Relaxed structures from a DFT study of the reaction Si-O + H2S → Si-SH + H-O of one molecule with one Si-O bond in amorphous SiO2 with one OH group to six Si (modelled as Si36O75H6)

They can include metastable forms, forms that only their symmetry keeps from distorting, and reference structures, such as a clean host or a free molecule. Many lattices were held, and may come from another functional. Learned potentials proposed many of the starting structures, and made any amorphous part.

A cell of the film with the gas or its products, at a minimum along the reaction's path (8 H, 75 O, 1 S and 36 Si atoms), relaxed in r2SCAN+rVV10:
120
Lattice="11.7475 0.0264 -0.0917 0.0264 11.8436 -0.0586 -0.0916 -0.0584 12.0127" pbc="T T T"
Si 2.753 6.461 0.135
Si 5.54 10.451 0.178
O 9.08 10.747 0.321
Si 9.928 7.422 0.45
O 1.905 7.8 0.484
O 0.457 9.973 0.529
O 1.97 5.142 0.605
O 9.546 5.875 0.615
Si 9.453 0.426 0.713
O 4.21 6.689 0.813
O 11.07 0.478 0.89
Si 9.966 4.337 0.884
H 5.971 4.385 1.011
O 5.963 11.755 1.037
O 4.89 9.298 1.094
Si 2.678 1.555 1.179
O 1.91 0.153 1.403
Si 0.498 11.282 1.467
O 11.404 4.327 1.606
O 1.747 2.759 1.681
O 8.873 3.59 1.826
Si 1.262 4.287 1.766
Si 4.708 7.864 1.811
O 10.381 8.068 1.852
O 4.053 1.538 2.027
O 8.85 0.948 2.127
Si 5.546 0.983 2.25
O 6.599 2.212 2.246
O 6.137 7.448 2.463
Si 8.181 2.345 2.619
O 3.538 8.009 2.926
O 7.439 9.759 2.891
O 0.283 10.866 3.011
O 1.705 4.983 3.151
H 6.941 10.546 3.164
Si 10.122 7.786 3.414
Si 7.123 8.283 3.459
O 5.653 0.153 3.65
O 8.539 7.532 3.658
O 10.927 6.45 3.828
O 8.335 2.522 4.228
O 10.709 9.033 4.242
Si 3.198 8.772 4.299
O 1.623 9.056 4.445
Si 0.263 9.968 4.35
O 4.079 10.109 4.356
O 2.193 2.88 4.623
Si 1.85 4.463 4.664
O 6.901 4.581 4.77
Si 4.749 11.493 4.823
O 6.371 8.345 4.888
O 4.882 2.656 4.952
H 5.321 3.521 4.987
O 9.578 4.628 5.103
O 3.463 0.606 5.201
Si 10.845 5.593 5.194
Si 8.23 3.772 5.263
H 6.615 5.365 5.274
Si 3.418 2.204 5.436
O 3.081 5.18 5.416
O 0.443 4.678 5.454
H 3.188 6.148 5.476
O 3.804 7.81 5.498
O 0.105 10.909 5.648
Si 5.358 7.874 6.036
O 5.722 11.276 6.093
O 10.694 6.647 6.403
O 5.837 6.395 6.505
O 8.101 3.43 6.853
O 3.032 2.482 6.994
H 0.171 3.311 7.006
O 5.45 8.916 7.245
Si -0.022 10.744 7.254
Si 6.097 10.397 7.402
O 11.32 2.903 7.537
O 4.996 4.104 7.496
O 7.688 10.234 7.544
O 10.277 10.22 7.611
O 1.095 9.661 7.676
Si 5.646 5.528 7.881
Si 10.097 6.718 7.904
O 0.251 0.314 8.005
O 8.976 7.917 7.961
Si 3.6 3.53 8.069
Si 8.968 9.527 8.238
Si 8.291 4.202 8.279
O 9.517 5.249 8.259
O 2.233 7.389 8.272
O 2.592 4.777 8.352
O 7.039 5.198 8.575
Si 0.005 1.749 8.694
O 5.452 11.08 8.717
O 4.638 6.367 8.812
Si 1.909 8.88 8.806
O 11.316 7.054 8.889
Si 3.025 6.197 8.998
O 3.358 9.552 9.031
O 3.037 0.278 9.37
O 3.851 2.767 9.47
O 8.396 3.105 9.465
Si 4.069 10.892 9.541
O 1.298 2.18 9.568
O 10.538 1.628 9.653
H 11.143 7.166 9.842
O 8.899 9.803 9.836
Si 2.763 1.716 10.045
O 1.135 8.966 10.224
Si 9.432 2.416 10.507
O 2.757 6.271 10.564
O 4.33 10.832 11.126
Si 8.294 9.639 11.323
O 6.703 9.852 11.34
O 8.792 1.314 11.522
O 10.05 3.569 11.456
O 11.114 7.647 11.48
O 2.919 1.683 11.634
H 6.31 3.078 11.607
S 5.993 4.381 11.688
Si 0.689 8.589 11.716
O 8.566 8.133 11.85

A cell of the film with the gas or its products, at a minimum along the reaction's path (8 H, 75 O, 1 S and 36 Si atoms), relaxed in r2SCAN+rVV10:
120
Lattice="11.7475 0.0264 -0.0917 0.0264 11.8436 -0.0586 -0.0916 -0.0584 12.0127" pbc="T T T"
O 8.642 8.386 -0.028
Si 2.765 6.547 0.099
Si 5.657 10.595 0.147
O 1.971 7.94 0.307
O 9.372 5.99 0.424
Si 9.897 7.506 0.447
O 9.256 10.87 0.364
S 4.236 2.783 0.478
O 0.554 10.08 0.545
Si 2.323 1.841 0.586
O 1.845 5.327 0.588
Si 9.627 0.561 0.687
Si 9.868 4.506 0.83
O 4.201 6.712 0.841
O 5.078 9.243 0.803
O 11.233 0.615 0.861
O 2.06 0.357 1.218
O 5.995 11.721 1.246
O 1.349 2.849 1.403
Si 0.679 11.435 1.416
O 11.262 4.673 1.62
Si 1.108 4.416 1.683
Si 4.814 7.939 1.712
O 8.788 3.756 1.777
O 10.489 7.9 1.88
O 9.031 1.137 2.079
O 6.7 2.195 2.381
O 6.204 7.502 2.443
Si 5.74 0.909 2.517
Si 8.278 2.464 2.629
O 4.173 1.313 2.656
O 3.654 8.309 2.787
H 4.015 2.229 2.926
O 7.549 9.75 2.934
O 0.513 11.049 2.982
O 1.71 4.882 3.097
H 7.14 10.549 3.313
Si 10.229 7.797 3.458
Si 7.216 8.272 3.472
O 8.643 7.526 3.69
O 6.062 0.064 3.881
O 11.089 6.573 4.06
O 10.812 9.16 4.083
O 8.524 2.661 4.224
Si 3.312 8.888 4.243
Si 0.375 10.077 4.266
O 1.738 9.176 4.391
O 2.424 2.797 4.522
O 4.246 10.163 4.517
Si 1.93 4.351 4.593
O 7.015 4.683 4.736
O 5.097 2.783 4.875
H 5.534 3.654 4.85
O 6.461 8.292 4.908
Si 5.058 11.465 5.005
Si 8.318 3.865 5.295
O 9.635 4.781 5.258
O 3.137 5.146 5.305
H 6.678 5.418 5.283
Si 11.008 5.592 5.335
H 3.217 6.118 5.32
O 3.848 7.763 5.331
O 3.861 0.661 5.434
Si 3.682 2.261 5.425
O 0.507 4.508 5.391
O 0.131 10.925 5.619
Si 5.356 7.833 5.977
O 6.054 11.158 6.233
H 11.548 3.058 6.328
O 5.8 6.355 6.484
O 11.04 6.498 6.671
O 10.936 2.514 6.849
O 3.237 2.674 6.907
O 8.05 3.476 6.859
Si 11.653 10.64 7.1
O 5.334 8.854 7.214
O 10.339 9.758 7.433
Si 6.199 10.195 7.519
O 7.726 9.745 7.742
O 1.25 9.846 7.664
O 5.154 4.14 7.779
O 11.419 0.152 7.968
Si 5.745 5.628 7.952
Si 3.635 3.685 8.064
Si 11.467 1.743 8.159
O 2.701 5 8.194
Si 10.396 6.434 8.159
Si 8.296 4.208 8.296
O 9.707 4.979 8.32
O 2.309 7.558 8.322
O 9.281 7.617 8.375
Si 9.131 9.238 8.369
O 7.214 5.407 8.537
O 1.243 2.12 8.565
O 5.543 10.971 8.77
O 4.747 6.515 8.852
Si 1.949 9.036 8.856
Si 3.12 6.346 8.985
O 3.122 0.332 9.18
O 11.607 6.533 9.208
O 3.375 9.623 9.314
O 10.583 2.05 9.46
O 3.531 2.881 9.463
O 8.24 3.146 9.527
Si 2.406 1.714 9.59
Si 4.147 11.003 9.587
O 9.151 9.819 9.893
H 11.377 6.864 10.096
O 0.96 9.091 10.133
Si 9.443 2.554 10.453
O 2.868 6.219 10.552
O 1.75 1.667 11.052
O 4.458 11.155 11.159
O 6.87 10.189 11.267
O 8.97 1.346 11.427
H 3.812 3.4 11.376
O 10.03 3.681 11.45
Si 8.429 9.811 11.351
O 11.084 7.779 11.493
Si 0.669 8.714 11.668

A cell of the film after the reaction (8 H, 75 O, 1 S and 36 Si atoms), relaxed in r2SCAN+rVV10:
120
Lattice="11.7475 0.0264 -0.0917 0.0264 11.8436 -0.0586 -0.0916 -0.0584 12.0127" pbc="T T T"
O 8.59 8.342 -0.093
O 9.368 5.937 0.24
Si 2.756 6.469 0.171
O 1.992 7.888 0.226
Si 5.597 10.486 0.203
O 9.313 10.795 0.314
Si 9.851 7.463 0.374
Si 2.275 1.775 0.538
S 4.182 2.732 0.468
O 1.707 5.303 0.523
Si 9.678 0.497 0.592
Si 9.797 4.455 0.722
O 5.146 9.034 0.736
O 11.262 0.538 0.881
O 0.561 9.937 0.868
O 4.067 6.615 1.123
O 2.064 0.308 1.222
O 1.259 2.792 1.292
O 5.794 11.573 1.378
Si 0.699 11.406 1.526
O 8.632 3.737 1.598
Si 0.997 4.348 1.607
O 11.147 4.59 1.6
Si 4.79 7.894 1.817
O 8.979 1.148 1.898
O 10.353 7.766 1.855
O 6.622 2.084 2.362
Si 8.197 2.438 2.491
Si 5.621 0.839 2.598
O 6.154 7.44 2.586
O 4.069 1.264 2.734
O 3.702 8.545 2.83
O 1.628 4.792 3.008
H 3.759 2.111 3.085
O 7.439 9.722 3.06
O 0.551 11.185 3.124
Si 10.19 7.785 3.444
H 7.037 10.511 3.466
Si 7.167 8.231 3.601
O 8.621 7.529 3.792
O 10.77 9.201 3.938
O 5.959 0.076 4.011
O 8.518 2.694 4.064
O 11.123 6.619 4.06
Si 3.261 8.966 4.312
Si 0.33 10.085 4.287
O 1.668 9.15 4.407
O 2.544 2.826 4.487
Si 1.992 4.37 4.503
O 7.136 4.787 4.718
O 4.057 10.285 4.757
H 5.495 3.787 4.881
O 6.418 8.231 5.042
O 5.18 2.899 5.111
O 3.247 5.205 5.055
Si 8.404 3.865 5.181
O 9.779 4.695 5.164
H 3.251 6.174 5.174
Si 4.991 11.528 5.187
H 6.797 5.453 5.343
Si 11.086 5.6 5.307
O 3.789 7.752 5.305
O 0.642 4.585 5.405
Si 3.717 2.418 5.57
O 3.922 0.826 5.721
O 0.033 10.84 5.678
Si 5.253 7.762 6.045
O 6.016 11.104 6.357
H 0.063 2.965 6.484
O 5.681 6.286 6.587
O 11.047 6.501 6.649
O 8.187 3.406 6.734
O 11.232 2.317 6.778
O 3.084 3.045 6.919
Si 11.404 10.483 7.106
O 5.096 8.819 7.245
O 10.047 9.634 7.276
Si 6.08 10.062 7.589
O 7.528 9.408 7.78
O 0.888 9.564 7.75
O 11.116 11.825 7.936
Si 11.609 1.498 8.113
Si 3.445 4.026 8.125
O 5.06 4.17 8.132
O 2.869 5.544 8.089
Si 5.809 5.604 8.084
Si 8.437 4.1 8.184
Si 10.463 6.387 8.156
O 9.84 4.894 8.275
O 1.458 1.384 8.428
O 7.33 5.272 8.435
Si 8.992 9.081 8.361
O 9.292 7.487 8.464
O 2.712 8.013 8.9
O 5.56 10.823 8.899
Si 1.857 9.364 9.01
O 2.918 10.563 9.032
O 5.044 6.641 9.069
Si 3.404 6.619 9.199
O -0.043 6.546 9.262
O 10.914 2.124 9.427
O 8.429 2.976 9.355
O 3.896 1.016 9.463
O 2.848 3.363 9.468
Si 2.479 1.79 9.595
Si 4.211 11.29 9.642
O 9.044 9.78 9.833
H 11.462 6.881 10.063
Si 9.634 2.465 10.328
O 0.954 9.399 10.347
O 3.131 6.099 10.684
O 1.742 1.525 11
O 9.164 1.205 11.234
O 4.356 10.962 11.212
Si 8.393 9.785 11.324
O 6.858 10.252 11.348
H 3.754 3.368 11.374
O 10.058 3.607 11.382
O 11.079 7.812 11.495
Si 0.66 8.737 11.78
